{"compound": "the third intermediate in the aqueous cleavage of the Si-O bond of SiF3-OAs(OH)2 (a cluster model of arsenic-doped oxide) by water", "system": "3 further explicit waters, in pure water, associative path; at this point: adduct", "method": "ωB97M-V/SMD//B3LYP-D4", "Si-O Wiberg bond order (bond to the leaving group)": 0.57, "intrinsic atomic orbital charge on the central Si [e]": 2.01, "intrinsic atomic orbital charge on the leaving O [e]": -0.80}
{"compound": "third transition state in the aqueous cleavage of the Si-O bond of Si(OH)2-O in the ring Si(OH)2O(SiH2O)3 (a cluster model of SiO2) by water (helped by H3PO4)", "system": "3 further explicit waters, etchant at 1 mol/L, associative path; at this point: Si-O breaks", "method": "ωB97M-V/SMD//B3LYP-D4", "Si-O Wiberg bond order (bond to the leaving group)": 0.24, "intrinsic atomic orbital charge on the central Si [e]": 1.89, "intrinsic atomic orbital charge on the leaving O [e]": -0.86}
{"compound": "first transition state in the aqueous cleavage of the Si-O bond of Si(CH3)3-OSiH3 (a cluster model of a low-k organosilicate) by water (helped by H2SO4)", "system": "3 further explicit waters, etchant at 1 mol/L, its parts already together, associative path; at this point: Si-O forms and H transfer", "method": "ωB97M-V/SMD//B3LYP-D4", "Si-O Wiberg bond order (bond to the leaving group)": 0.43, "intrinsic atomic orbital charge on the central Si [e]": 1.51, "intrinsic atomic orbital charge on the leaving O [e]": -0.84, "Si-O Wiberg bond order (forming bond)": 0.20}
{"compound": "first transition state in the aqueous cleavage of the Si-O bond of Si(OSiH3)2(OH)-OSiH3 (a cluster model of SiO2) by OH⁻ with N(CH3)4⁺", "system": "3 further explicit waters, etchant at 1 mol/L, its parts already together, associative path; at this point: Si-O forms and H transfer", "method": "ωB97M-V/SMD//B3LYP-D4", "Si-O Wiberg bond order (bond to the leaving group)": 0.65, "intrinsic atomic orbital charge on the central Si [e]": 1.88, "intrinsic atomic orbital charge on the leaving O [e]": -1.02, "Si-O Wiberg bond order (forming bond)": 0.19}
{"compound": "third intermediate in the aqueous cleavage of the Si-O bond of Si(NH2)2(OH)-OSiH3 (a cluster model of silicon oxynitride) by HF", "system": "3 further explicit waters, etchant at 1 mol/L, associative path; at this point: adduct", "method": "ωB97M-V/SMD//B3LYP-D4", "Si-O Wiberg bond order (bond to the leaving group)": 0.67, "intrinsic atomic orbital charge on the central Si [e]": 1.85, "intrinsic atomic orbital charge on the leaving O [e]": -1.03}
{"compound": "first intermediate in the aqueous cleavage of the Si-O bond of Si(CH=CH2)(OH)2-OSiH3 (a cluster model of a low-k film or a silane's monolayer) by water (helped by H3PO4)", "system": "3 further explicit waters, etchant at 1 mol/L, associative path; at this point: adduct", "method": "ωB97M-V/SMD//B3LYP-D4", "Si-O Wiberg bond order (bond to the leaving group)": 0.56, "intrinsic atomic orbital charge on the central Si [e]": 1.76, "intrinsic atomic orbital charge on the leaving O [e]": -1.00}
{"compound": "the second transition state in the aqueous cleavage of the Si-O bond of Si(OH)3-OCH3 (a cluster model of deposited SiO2) by water", "system": "3 further explicit waters, in pure water, associative path; at this point: 3 H transfers", "method": "ωB97M-V/SMD//B3LYP-D4", "Si-O Wiberg bond order (bond to the leaving group)": 0.55, "intrinsic atomic orbital charge on the central Si [e]": 1.87, "intrinsic atomic orbital charge on the leaving O [e]": -0.74}
{"compound": "third transition state in the aqueous cleavage of the Si-O bond of SiF-O at a corner of the cage Si4O6, whose other corners bear H (a cluster model of SiO2) by water", "system": "3 further explicit waters, in pure water, associative path; at this point: Si-O breaks and H transfer", "method": "ωB97M-V/SMD//B3LYP-D4", "Si-O Wiberg bond order (bond to the leaving group)": 0.34, "intrinsic atomic orbital charge on the central Si [e]": 1.92, "intrinsic atomic orbital charge on the leaving O [e]": -0.94}